Compound, Space group, System, Theory, Remark, Result
complexation reaction [Co(H2O)6]³⁺ + C2H8N2 = [Co(C2H8N2)(H2O)4]³⁺ + 2 H2O in water, -, "ligand, in any protonation state: ethylenediamine", LC-ωPBE-D3(BJ)/SMD//B3LYP-D4 with no outer waters, the same calculation in ωB97M-V/SMD missed its lab check; the method's mean absolute error on like measurements is 8.8 log units, log10 K_assoc at T = 25 °C 32.6
"W(110), with half a layer of O in threefold hollows (2×1)", -, "reaction BuSH → SBu* + H* (by S-H scission, with the H going to the surface's O; BuSH = butanethiol), 1.13 nm² cell", r2SCAN+rVV10, this method missed its lab check on barriers, transition-state energy relative to the adsorbed state 0.40 eV; TS energy relative to separated reactants -1.00 eV
wurtzite GaN, P63mc, "Hf migration by the vacancy mechanism, path: the lowest for long-range travel within one plane, on Ga's site, paired with a vacancy of Ga, charge -2", PBEsol, a rival form or path lies close; not checked against measurements, "migration volume (positive if pressure raises the barrier) 0.6 Å^3; strain derivative of the migration barrier for biaxial strain in the (001) plane (tensile positive) 92 meV/%; (∂Em/∂ε)_min over orientations, uniaxial stress along [100], tension positive -25 meV/%; highest change in migration barrier per unit tensile strain over all orientations, uniaxial stress along [100] 143 meV/%"
a single Ir adatom on two layers of pseudomorphic Ir on Rh(111), -, -, transition-state theory on PBEsol, not checked against measurements; functionals disagree on its spin; the added element's arrangement is assumed, "rate constant k_hop(25 °C) per path, easiest direction 7e+06 s⁻¹; rate constant k_hop(100 °C) per path, easiest direction 8.8e+07 s⁻¹; rate constant k_hop(250 °C) per path, easiest direction 1.6e+09 s⁻¹; rate constant k_hop(400 °C) per path, easiest direction 7.8e+09 s⁻¹"